First-principles data

| formula | case | method | remark | E_form using SiH4 gas and H2 gas as references [eV] |
|---|---|---|---|---|
| SiH3SiH2 adsorbed on Ru/Si-terminated CsCl-type RuSi(110) precovered with 14.4 Si per nm² | 0.97 nm² cell | r2SCAN+rVV10//rev-vdW-DF2 | the same calculation in rev-vdW-DF2 missed its lab check on clean surfaces; the surface itself rearranges | -0.41 |